[DFT (PBEsol)] Zn₅S₄Se (#160): formation energy = -0.78 eV per atom